Computed values

unpassivated (110) face of rutile-structured TiO<sub>2</sub>, ordered monolayer of C6H6O (R-OH → RO* + H*, R = phenyl, H* on a surface anion) | optB88-vdW on rev-vdW-DF2 geometries (remark: not checked against measurements; sensitive to the slab's thickness; a small difference, which magnifies errors; at one density or more, not every molecule is bonded to the surface; at one density or more, protons moved, so the layer isn't quite the equation's product) | ΔE per added molecule (3.49 → 5.23 molecules/nm², ΔE < 0 favorable) -0.6 eV
bare wurtzite ZnO(10-10), ordered monolayer of the phosphonic acid C6H7O3P (R-PO(OH)2 → RPO3H* + H*, R = phenyl, H* on a surface anion) | rev-vdW-DF2 (remark: not checked against measurements; a small difference, which magnifies errors; at one density or more, protons moved, so the layer isn't quite the equation's product) | ΔE per added molecule (2.39 → 2.98 molecules/nm², ΔE < 0 favorable) -3.4 eV | ΔE per added molecule (2.98 → 3.98 molecules/nm², ΔE < 0 favorable) -2.2 eV
bare (10-10) surface of GaN, ordered monolayer of the amine C6H7N (R-NH2 → RNH2*, R = phenyl) | r2SCAN+rVV10 on rev-vdW-DF2 geometries (remark: not checked against measurements; a small difference, which magnifies errors; at one density or more, protons moved, so the layer isn't quite the equation's product) | ΔE per added molecule (2.43 → 3.04 molecules/nm², ΔE < 0 favorable) -3.4 eV | ΔE per added molecule (3.04 → 4.06 molecules/nm², ΔE < 0 favorable) -2.0 eV
clean Mo(110), ordered monolayer of the sulfonic acid C10H5F17O3S (R-SO3H → RSO3* + ½ H2, R = 1H,1H,2H,2H-perfluorodecyl) | rev-vdW-DF2 (remark: not checked against measurements; a small difference, which magnifies errors) | ΔE per added molecule (2.38 → 2.86 molecules/nm², ΔE < 0 favorable) -3.2 eV | ΔE per added molecule (2.86 → 3.58 molecules/nm², ΔE < 0 favorable) -3.3 eV
bare WC(0001), ending in W, ordered monolayer of the phosphonic acid C18H39O3P (R-PO(OH)2 → RPO3H* + ½ H2, R = octadecyl) | BEEF-vdW on rev-vdW-DF2 geometries (remark: not checked against measurements; a small difference, which magnifies errors) | ΔE per added molecule (3.42 → 3.90 molecules/nm², ΔE < 0 favorable) -2.6 eV | ΔE per added molecule (3.90 → 4.55 molecules/nm², ΔE < 0 favorable) -4.7 eV
bare (110) surface of NiAl, ordered monolayer of the thiol C4H10S (R-SH → RS* + ½ H2, R = butyl) | BEEF-vdW on rev-vdW-DF2 geometries (remark: not checked against measurements; a small difference, which magnifies errors) | ΔE per added molecule (3.46 → 4.33 molecules/nm², ΔE < 0 favorable) -1.0 eV
clean Ag(111), ordered monolayer of the alkyne C6H10 (R-C≡CH → RCC* + ½ H2, R = butyl) | BEEF-vdW on rev-vdW-DF2 geometries (remark: not checked against measurements; a small difference, which magnifies errors) | ΔE per added molecule (3.97 → 4.63 molecules/nm², ΔE < 0 favorable) 0.1 eV | ΔE per added molecule (4.63 → 5.56 molecules/nm², ΔE < 0 favorable) 0.0 eV
clean Al(111), ordered monolayer of the phosphonic acid C10H6F17O3P (R-PO(OH)2 → RPO3* + H2, R = 1H,1H,2H,2H-perfluorodecyl) | optB88-vdW on rev-vdW-DF2 geometries (remark: not checked against measurements; a thicker slab binds a little more weakly; a small difference, which magnifies errors) | ΔE per added molecule (2.42 → 2.90 molecules/nm², ΔE < 0 favorable) -5.5 eV | ΔE per added molecule (2.90 → 3.63 molecules/nm², ΔE < 0 favorable) -4.5 eV
bare RuO2(110), ordered monolayer of the thiol C8H18S (R-SH → RS* + H*, R = octyl, H* on a surface anion) | rev-vdW-DF2 (remark: not checked against measurements; r2SCAN+rVV10's magnetism here may be an artefact; a small difference, which magnifies errors; at one density or more, without spin, though the layer may be magnetic) | ΔE per added molecule (2.55 → 3.40 molecules/nm², ΔE < 0 favorable) -1.9 eV
bare AlN(10-10), ordered monolayer of the phosphonic acid C12H11O3P (R-PO(OH)2 → RPO3H* + H*, R = biphenyl-4-yl, H* on a surface anion) | r2SCAN+rVV10 on rev-vdW-DF2 geometries (remark: not checked against measurements; a small difference, which magnifies errors; at one density or more, protons moved, so the layer isn't quite the equation's product; at one density or more, the molecules pull a cation off the surface, and may etch it) | ΔE per added molecule (3.24 → 4.32 molecules/nm², ΔE < 0 favorable) -3.5 eV
bare m-HfO<sub>2</sub>(-111) surface, ordered monolayer of the carboxylic acid C7H5F9O2 (R-COOH → RCOO* + H*, R = 1H,1H,2H,2H-perfluorohexyl, H* on a surface anion) | r2SCAN+rVV10 on rev-vdW-DF2 geometries (remark: not checked against measurements; a small difference, which magnifies errors) | ΔE per added molecule (2.29 → 3.44 molecules/nm², ΔE < 0 favorable) -2.4 eV
hexagonal 4H-SiC(0001) with one OH per top-layer Si, ordered monolayer of the silanetriol C12H25F3O3Si (O-H* + R-Si(OH)3 → O-Si(OH)2R* + H2O, R = 12,12,12-trifluorododecyl) | BEEF-vdW on rev-vdW-DF2 geometries (remark: not checked against measurements; on the hexagonally stacked one of this polytype's two terraces; the silanes aren't cross-linked; a small difference, which magnifies errors) | ΔE per added molecule (3.49 → 4.07 molecules/nm², ΔE < 0 favorable) -0.4 eV | ΔE per added molecule (4.07 → 4.88 molecules/nm², ΔE < 0 favorable) 4.7 eV